Task: estimate the LAK on r2SCAN geometries result for an O atom (bonded to 1 In and 3 Zn; 2.89 Å from the defect) at an O vacancy holding two H (charge +2; as one H on metal and a hydroxyl; the missing O was bonded to 2 In and 1 Zn; nearest metals Zn at 1.8 Å, In at 2.2 Å, In at 2.5 Å, In at 3.4 Å and In at 3.4 Å) in amorphous In-Zn oxide (In:Zn = 5:1) (remark: such values missed their lab check; a learned potential made the glass; the sign means little, as η is near 1).
Answer: ¹⁷O quadrupole coupling C_Q (eQV_zz/h) -2.36 MHz

Q: What does RPBE//rev-vdW-DF2 give for the surface reaction CH3CH2OH_ads → CH3CHOH_ads + H_ads on Rh(111) with 9.9 × 10¹⁴ cm⁻² of preadsorbed F (cell cross-section 1.01 nm^2) (remark: includes a transfer of charge that depends on the cell, and is probably overstated)?
A: The Ea of the reverse step, with the products adsorbed apart as the reference is 1.94 eV.

Q: What does binary-encounter-Bethe (BEB) theory on G0W0 levels//ωB97X-D3(BJ) give for gaseous ZrCl4(PMe3) (name: tetrachloro(trimethylphosphine)zirconium) (remark: not checked against measurements)?
A: The peak electron-impact total ionization cross section (TICS) is 31.3 Å² and the E(σ_max) for electron-impact ionization is 68 eV.

Q: What does r2SCAN give for W at the coincidence interface of Cu(111) with Ru(0001) (one solute atom per 0.72 nm², matched at 13:12 surface cells, rotated by 16.1°, Ru strained by -2.7% and -2.7%) (remark: not checked against measurements; an idealized interface, with no sites tried inside the Ru)?
A: The ΔE_seg for the most stable segregation site, bulk Cu substitutional reference (negative = attractive) is -1.41 eV.

Task: estimate the HSE06 result for C on O's site next to Zr on Ga's site in beta-Ga2O3 in C2/m (in its lowest form at each charge) (remark: the pair may not be bound; its two charges lie on unlike sites or axes; not checked against measurements).
Answer: (+1/-1) charge transition level above the VBM at -1.5% hydrostatic volume change 3.302 eV, (+1/-1) charge transition level above the VBM at +1.5% hydrostatic volume change 3.196 eV, Fermi level above EV at which the stable charge state changes between +1 and -1, with -2% biaxial strain in the (001) plane 3.172 eV, Fermi level above EV at which the stable charge state changes between +1 and -1, with +2% biaxial strain in the (001) plane 3.212 eV, defect level E(+1/-1) − Ev, uniaxially stressed along [100] to -1% strain 3.220 eV and defect level E(+1/-1) − Ev, uniaxially stressed along [100] to +1% strain 3.273 eV

Task: estimate the ωB97M-V/SMD//B3LYP-D4 result for the aqueous cleavage of the Si-Ge bond of SiF3-Ge(SiH3)3 (a cluster model of SiGe) by HF2⁻ (3 further explicit waters, etchant at 1 mol/L, associative path) (remark: this method missed its lab check).
Answer: free energy of intermediate 1 (adduct) at 25 °C with respect to the separated reactants -18.9 kJ/mol, ΔG‡ of TS2 (Si–F bond making with H transfer, 25 °C) measured from the separated reactants -1.2 kJ/mol, Gibbs free energy change from the separated reactants to the second intermediate, an adduct, at 25 °C -22.0 kJ/mol, ΔG(TS3, Si–Ge cleavage) vs. separated reactants at 25 °C -7.7 kJ/mol, Gibbs free energy of intermediate 3 (bond cleaved, new group on the central atom) relative to the separated reactants at 25 °C -27.1 kJ/mol and Gibbs free energy change at 25 °C from the separated reactants to transition state 4 (H-transfer step) -23.2 kJ/mol

Task: estimate the r2SCAN result for the Ga-Si pair (Ga_Zr–Si_Zr) in monoclinic ZrO2 in P2_1/c, #14 (charge -1, C1 symmetry, local vibrational mode: the 2nd highest of 3) (remark: its lab check passed, but had no case like this).
Answer: harmonic wavenumber ν̃ 869 cm-1 and harmonic frequency with the defect's ²⁸Si replaced by ³⁰Si 861 cm-1

Task: estimate the ωB97X-D3(BJ) result for the product complex of the gas-phase abstraction Co(tmeda)Cl2 + NH2 → Co(CH3N(CH2)CH2CH2N(CH3)CH3)Cl2 + NH3 (triplet; tmeda: tetramethylethylenediamine) (remark: spin-contaminated).
Answer: entropy change from the isolated reactants at 298 K and 1 bar -152.0 J/(mol K), r(Co–N) for the extra bond linking the two reactants 2.25 Å, MBO(Co–N) for the additional bond between reactants 1 and 2 0.33, net Hirshfeld charge on the first reactant moiety -0.02 e and spin density summed over the first reactant's atoms 1.96

Task: estimate the LAK on r2SCAN geometries result for an O atom (bonded to 2 In and 1 Ga; 2.88 Å from the defect) at an O vacancy with one H 2.8 Å away (charge -1; as H on metal; the missing O was bonded to 3 Ga; the metals nearest to the vacant site are Ga at 1.5 Å, Ga at 1.7 Å, Ga at 2.2 Å, Ga at 3.2 Å and Ga at 3.3 Å) in indium gallium oxide (amorphous, 1 In per 5 Ga) (remark: such values missed their lab check; a learned potential made the glass; metals trap two of the electrons, and in HSE06 such forms are almost never as stable as charge +1).
Answer: ¹⁷O quadrupole coupling C_Q (eQV_zz/h) 5.75 MHz

Q: What does PBEsol give for the band of the symmetric N-H stretch of NH2 bonded to Si (one mode per cell) at the reacting site after the step N-H* + Hf(NMe2)4 → N-Hf(NMe2)3* + HNMe2 on β-Si3N4(10-10) with 4.5 NH2 and 4.5 NH per nm² (1.3 nm² cell) (remark: the product may have lower forms)?
A: The average length of the bonds undergoing the stretching vibration is 1.021 Å.

Q: What does PBEsol ΔSCF on r2SCAN+rVV10 geometries give for a Ti atom (bonded to 4 O, and to O of the surface) of intact adsorbed Ti(OEt)4 on hydroxylated (0001) surface of α-Al2O3 with a bridging OH density of 15.3 nm⁻² (adsorbed at an areal density of 0.73/nm²) (remark: not checked against measurements; less sure, as electrons probably drifted into a level that the hole pulls down; less sure for a transition metal in a compound)?
A: The core-level Ti 2p3/2 binding-energy shift (relative to Ti bonded to 4 O in gaseous Ti(OEt)4) is -0.38 eV.

Task: estimate the r2SCAN result for an O atom (bonded to 1 In and 2 Ga; 3.77 Å from the defect) at an O vacancy holding one H (charge -1; as H on metal; the missing O was bonded to 2 Ga and 1 Zn; nearest metals Ga at 1.5 Å, Ga at 1.6 Å, Zn at 2.0 Å, Ga at 3.5 Å and Zn at 3.5 Å) in amorphous mixed oxide of indium, gallium and zinc in the atomic proportions 1:3:2 (remark: such values missed their lab check; a learned potential made the glass; metals trap two of the electrons, and in HSE06 such forms are almost never as stable as charge +1).
Answer: ¹⁷O quadrupole coupling C_Q (eQV_zz/h) 5.05 MHz and electric field gradient asymmetry parameter 0.78

Task: estimate the r2SCAN+rVV10 result for the etch step (*O)2Si(OH)2 + H2O(g) → (*O)Si(OH)3 + *OH (H2O breaking the Si-O back bond; once the site has reacted with 1 H2O) on a-SiO2 slab carrying 1.4 free OH per nm² of surface (at the silicon atom originally bound to oxygen at 1.61, 1.62, 1.63 and 1.63 Å, with the 1.63 Å bond being cleaved, 1.45 nm² slab model) (remark: one patch of a glass that a learned potential made; one site of one small amorphous model; the surface is metastable, as it has a lower form).
Answer: outward dipole moment of the cell with the products adsorbed, relative to the unreacted surface -0.09 e Å

Q: What does a mean-field microkinetic model on RPBE//rev-vdW-DF2 (worse than guessing on published processes) give for thermal-mode ALD Ru on Ru(10-11) (precursor: Ru(CH2C(CH3)C(CH3)CH2)(CO)3, co-reactant: N2H4) (doses: 10 Pa for 2 s then 100 Pa for 10 s, with 5 s purges, dmbd: 2,3-dimethylbutadiene) (remark: this model missed its lab check; the precursor already loosens a ligand as it lands; the model has no sink for the precursor's carbon, so any that stays limits growth)?
A: The T_min of the ALD window (scan range 50–400 °C) is 325 °C.

Task: estimate the PBEsol on r2SCAN geometries result for an K atom inserted into amorphous Ni60Nb40 (initial guess: largest voids, structure relaxed, mean across sites) (remark: not checked against measurements; a learned potential made the glass).
Answer: incorporation energy with respect to bulk K 5.02 eV and saddle-point energy of the lowest-barrier hop relative to bulk K 6.64 eV

Task: estimate the r2SCAN+rVV10 result for a single Au adatom on TiN(111), with a full layer of F in the places of the next N (remark: this method missed its lab check on barriers; the adatom is metastable, as it's lower once it enters or rearranges the surface; a lower route may have been missed; an idealized termination).
Answer: lowest hopping diffusion barrier 0.165 eV

Task: estimate the HSE06 ΔSCF on r2SCAN geometries result for an O atom (of a hydroxyl; neighbours In at 2.18 Å (which has 4 O), In at 2.23 Å (6 O), In at 2.32 Å (7 O); H at 0.980 Å; 0.98 Å from the defect) at interstitial H (charge -1; as a hydroxyl; nearest metals In at 2.6 Å, In at 2.8 Å, In at 2.8 Å, In at 2.8 Å and Ga at 2.8 Å) in indium gallium oxide (amorphous, 2 In per 1 Ga) (remark: a learned potential made the glass; metals trap two of the electrons, and in HSE06 such forms are almost never as stable as charge +1; includes a lasting rearrangement of the glass; without the cell's charged background, about 0.2 eV higher per unit of positive charge).
Answer: oxygen 1s core-level binding energy minus its mean value in the film without defects 0.62 eV

Task: estimate the PBEsol on r2SCAN+rVV10 geometries result for a free-standing (-111) slab of monoclinic (P21/c) HfO2 with 6 cation layers (no surface passivation, Al incorporated on Hf sites of the second cation layer from the top, 2 per 44 Å² cell along with 1 oxygen vacancy) (remark: not checked against measurements; includes a move of the O vacancy to the surface).
Answer: change in the vacuum level difference across the slab relative to the undoped slab (surface closer to the dopants minus surface farther away) -0.24 eV

Task: estimate the r2SCAN result for Cr segregated at the Σ5 (310)[001] symmetric tilt grain boundary in fcc Cu (area per solute atom of 0.81 nm²) (remark: only its sign was checked against measurements).
Answer: Rice-Wang embrittlement energy per solute atom, signed negative for embrittlers and positive for cohesion enhancers, solute not redistributed after cleavage 0.51 eV and ΔW_sep (solute at its as-cleaved surface site) 0.10 J m-2

Q: What does TASK on r2SCAN+rVV10 geometries give for a zero-bias junction of FE ZrO2(001) (Pca2_1) with Ti-terminated TiN(111) on both sides (8 cation planes thick, rock-salt TiN strained to fit the film, abrupt single-domain model, polarization counted from cubic fluorite, with 1 O added for each outermost cation at its top interface, at the bottom electrode) (remark: the same calculation in r2SCAN+rVV10 missed its lab check; includes any change in the interface's bonding)?
A: The change in electron Schottky barrier height on polarization reversal (P away from minus toward the electrode) is 0.52 eV.

Task: estimate the ωB97M-V//ωB97X-D3(BJ) result for the gas-phase protolytic release of cyclopentadiene from CpRh(butadiene) by CH3CH2OH, leaving Rh(CH2CHCHCH2)(CH3CH2O) (remark: this method missed its lab check on activation energies; the saddle lies below the separated products).
Answer: activation enthalpy at 298 K relative to the separated reactants on the singlet surface 135.1 kJ/mol

Task: estimate the LAK on r2SCAN geometries result for an O atom (bonded to 3 Ga at 1.85 to 1.97 Å) in amorphous mixed oxide of indium, gallium and zinc in the atomic proportions 1:4:1 (pristine, quenched model 7) (remark: such values missed their lab check; a learned potential made the glass).
Answer: ¹⁷O quadrupole coupling C_Q (eQV_zz/h) 6.03 MHz

Q: What does HSE06 on r2SCAN geometries give for a Zn atom (neighbours O at 2.05, 2.09, 2.09 and 2.21 Å; H at 1.89 Å; nearest metal Ga at 2.90 Å; 1.7 Å from the defect) at an O vacancy holding one H (charge 0; as H on metal; the missing O was bonded to 1 Ga and 2 Zn; nearest metals Zn at 1.7 Å, Ga at 1.8 Å, Zn at 2.1 Å, Zn at 3.1 Å and Zn at 3.2 Å) in amorphous mixed oxide of indium, gallium and zinc in the atomic proportions 1:1:4 (remark: not checked against measurements; a learned potential made the glass; it may ionize in a larger cell; the isotropic part lacks core polarization; this form is never the stable one in HSE06)?
A: The isotropic ⁶⁷Zn hyperfine coupling constant is 27.1 MHz, the smallest-magnitude principal component of the zinc-67 hyperfine interaction is 21.8 MHz, the intermediate-magnitude principal value of the ⁶⁷Zn hyperfine tensor is 23.4 MHz and the ⁶⁷Zn hyperfine coupling Azz (largest-magnitude principal value) is 36.0 MHz.

Q: What does HSE06 on r2SCAN geometries give for a Ga atom (neighbours O at 1.79, 1.79 and 1.83 Å; nearest metal Ga at 2.73 Å; 1.98 Å from the defect) at an O vacancy with one H 2.2 Å away (charge 0; as H on metal; the missing O was bonded to 2 Ga and 1 Zn; the metals nearest to the vacant site are Ga at 1.8 Å, Ga at 2.0 Å, Zn at 2.4 Å, Ga at 3.1 Å and Ga at 3.1 Å) in gallium zinc oxide (amorphous, 5 Ga per 1 Zn) (remark: a learned potential made the glass; this form is never the stable one in HSE06)?
A: The integrated s spin density within the atom's PAW sphere is 0.030 electrons, the l = 1 projected spin population in the atom's PAW augmentation sphere is 0.081 electrons and the on-site d spin population (PAW sphere) is 0.021 electrons.